aqueous [Co(C2H4O7P2)(H2O)3]⁻, octahedral, quintet, ligand bound by 1 alcohol O and 2 phosphoryl O, protonated at phosphoryl O; ligand, in any protonation state: 1-hydroxyethane-1,1-diphosphonate by B3LYP-D4/C-PCM with 12 explicit outer waters (remark: a ligand is largely a radical, so the oxidation state is only formal) => mean bond length from Co to the ligand's alcohol O 2.081 Å, mean bond length from Co to the ligand's phosphoryl O 2.122 Å, mean bond length from Co to water 2.131 Å, number of hydrogen bonds donated to the outer waters 6, number of hydrogen bonds accepted from the outer waters 11